First-principles data

formula; space group; method; result
Ga3B3As2Sb4; Cm; PBEsol; cell volume per atom 21.1 Å3/atom
ZnMn2Ni; P4/mmm; r²SCAN; magnetic moment 2.08 μB/atom